Within DD-r2SCAN, substitutional chlorine on the oxygen site next to substitutional yttrium on the aluminum site in α-Al₂O₃ (R3̄c, #167) (ground-state configuration in each charge state) (remark: not checked against measurements) is found to have a relaxation volume in charge state +2 with the Fermi level at the valence band maximum of 24.7 Å^3 and a relaxation volume (charge state +2, electron reservoir at the CBM) of 40.8 Å^3.
Within RPBE//rev-vdW-DF2, TaBr on Si-terminated TaSi₂(101̄2) with 3.9 Cl atoms per nm² preadsorbed (surface cell area 1.53 nm²) (remark: the same calculation in rev-vdW-DF2 missed its lab check on clean surfaces; the layer rearranges into a higher form than its reference, and a lower one may exist) is found to have an E_f [reference phases: Ta(s), HBr(g), H₂(g)] of -1.62 eV and a coverage-induced change in adsorption energy from the clean surface (positive if weaker) of 0.06 eV.
Within HSE06 hybrid DFT, substitutional calcium on the yttrium site next to substitutional zirconium on the yttrium site in C-type Y₂O₃ (charge +1, spin 1/2, on the Y site with 6 O at a mean 2.28 Å and the Y site with 6 O at a mean 2.28 Å, about C1 symmetry, nucleus: Zr with 6 O at 2.07 to 2.22 Å, part of the defect, 5.59 Å from the atom with the most spin) (remark: the isotropic part is numerically unsure by about 3 MHz; the isotropic part lacks core polarization) is found to have an A(⁹¹Zr) principal value (smallest in magnitude) of -0.03 MHz, an A(⁹¹Zr) principal value (middle in magnitude) of 0.07 MHz and a zirconium-91 principal hyperfine coupling (largest in magnitude) of 0.08 MHz.
Within harmonic transition-state theory on rev-vdW-DF2, the reaction MoHCp(CO)3* → MoCp(CO)3* + H* on Mo(110) precovered with 11.4 O per nm² (surface cell area 1.75 nm²) (remark: this method missed its lab check on clean surfaces' barriers; the layer has a lower arrangement that the search missed; may be too fast, as any rise to the separated fragments isn't counted) is found to have a log10(sr) at 300 °C, with sr the reactive sticking coefficient without blocking by the layer of 0.0.